First-principles data

- CsTlTe (P3m1): DFT (LDA) elastic tensor component C13 17.60 GPa, elastic tensor component C33 20.83 GPa, elastic tensor component C44 15.74 GPa, VRH Poisson's ratio 0.346, isotropic aggregate VP 2.152 km s⁻¹, aggregate shear-wave velocity VS 1.045 km s⁻¹
- Nb2MoVS8 (P-6m2): HSE06+D3(BJ) elastic tensor component C13 11.63 GPa, elastic tensor component C33 78.57 GPa, elastic tensor component C44 18.27 GPa, highest spin moment of any atom 1.067 Bohr magnetons, VRH Poisson's ratio 0.244
- CaCoPdGe2 (I-4m2): DFT (PBEsol) elastic tensor component C13 83.18 GPa, elastic tensor component C33 165.9 GPa, elastic tensor component C44 52.99 GPa, highest spin moment of any atom 0.680 Bohr magnetons, VRH Poisson's ratio 0.302, isotropic aggregate VP 4.793 km s⁻¹
- ordered PbS0.2Te0.8 (R-3m): DFT (PBEsol) elastic tensor component C13 36.87 GPa, elastic tensor component C33 66.73 GPa, elastic tensor component C44 45.97 GPa, VRH Poisson's ratio 0.256, isotropic aggregate VP 3.190 km s⁻¹, aggregate shear-wave velocity VS 1.827 km s⁻¹
- MgFe6Ge4 (R-3m): DFT (PBEsol) elastic tensor component C13 78.62 GPa, elastic tensor component C33 259.3 GPa, elastic tensor component C44 41.37 GPa, highest spin moment of any atom 1.692 Bohr magnetons, VRH Poisson's ratio 0.315, isotropic aggregate VP 5.438 km s⁻¹
- NaAcPo2 (R-3m): DFT (PBEsol) elastic tensor component C13 16.38 GPa, elastic tensor component C33 29.20 GPa, elastic tensor component C44 13.84 GPa, VRH Poisson's ratio 0.267, isotropic aggregate VP 2.402 km s⁻¹, aggregate shear-wave velocity VS 1.354 km s⁻¹
- Ti5Co3Al2 (P4/mmm): DFT (PBEsol) (remark: doubtful: it relaxed to a cell whose proportions differ from the given one's by over 8%) elastic tensor component C13 116.5 GPa, elastic tensor component C33 194.9 GPa, elastic tensor component C44 73.07 GPa, highest spin moment of any atom 0.538 Bohr magnetons, VRH Poisson's ratio 0.317, isotropic aggregate VP 6.341 km s⁻¹
- Mn2FeB2 (P4/mbm): DFT (PBEsol) elastic tensor component C13 206.7 GPa, elastic tensor component C33 366.9 GPa, elastic tensor component C44 232.9 GPa, highest spin moment of any atom 1.533 Bohr magnetons, VRH Poisson's ratio 0.237, isotropic aggregate VP 8.242 km s⁻¹
- Pt2Co2SiGe (P4mm): DFT (PBEsol) elastic tensor component C13 195.8 GPa, elastic tensor component C33 344.0 GPa, elastic tensor component C44 32.66 GPa, highest spin moment of any atom 0.061 Bohr magnetons, VRH Poisson's ratio 0.395
- AuBi2Te (R-3m): DFT (PBEsol) (remark: doubtful: it relaxed to a cell whose proportions differ from the given one's by over 8%) elastic tensor component C13 68.58 GPa, elastic tensor component C33 92.04 GPa, elastic tensor component C44 33.81 GPa, VRH Poisson's ratio 0.397, isotropic aggregate VP 2.790 km s⁻¹, aggregate shear-wave velocity VS 1.155 km s⁻¹
- NiCo3Al2 (P4/mmm): DFT (PBEsol) elastic tensor component C13 163.4 GPa, elastic tensor component C33 289.6 GPa, elastic tensor component C44 156.9 GPa, highest spin moment of any atom 0.946 Bohr magnetons, VRH Poisson's ratio 0.290
- Mn4FeAl5 (P4/mmm): DFT (PBEsol) elastic tensor component C13 126.6 GPa, elastic tensor component C33 120.1 GPa, elastic tensor component C44 138.1 GPa, highest spin moment of any atom 2.208 Bohr magnetons, VRH Poisson's ratio 0.275, isotropic aggregate VP 6.450 km s⁻¹
- AlB2P2As (I-4m2): DFT (PBEsol) elastic tensor component C13 74.10 GPa, elastic tensor component C33 248.2 GPa, elastic tensor component C44 98.75 GPa, VRH Poisson's ratio 0.212, empirically estimated Vickers hardness 13.30 GPa, isotropic aggregate VP 8.380 km s⁻¹
- Pt5Ni3 (P4/mmm): DFT (PBEsol) elastic tensor component C13 209.3 GPa, elastic tensor component C33 312.2 GPa, elastic tensor component C44 128.2 GPa, highest spin moment of any atom 0.779 Bohr magnetons, VRH Poisson's ratio 0.330